Computed values

PBE+U predicts that the (101) surface of CuO (P42/mmc) (5.1 Å film) (remark: doubtful: it includes the strain energy of another functional's geometry) has a specific surface energy of 0.80 J m⁻².
DFT-PBEsol predicts that a (110) slab of rock-salt yttrium nitride (Fm-3m, #225) (film 8.7 angstroms in thickness) (remark: doubtful: it includes the strain energy of another functional's geometry) has a specific surface energy of 2.47 J m⁻².
PBE+rVV10L predicts that a (010) slab of PtNiGe2 (P2_1/m, #11) (film 7.2 angstroms in thickness) (remark: doubtful: it includes the strain energy of another functional's geometry) has a specific surface energy of 1.55 J m⁻².
DFT (LDA) gives the (001) surface of ZrSi2 (Cmcm) (5.5 Å film) (remark: doubtful: it includes the strain energy of another functional's geometry) a specific surface energy of 1.93 J m⁻².